First-principles data

Compound  Symmetry  Theory  Lowest q = 0 optical phonon frequency ν_opt (minus sign if imaginary) [cm⁻¹]
Ba-Au-Ag compound BaAu3Ag2  No. 191  DFT (PBEsol)  39.12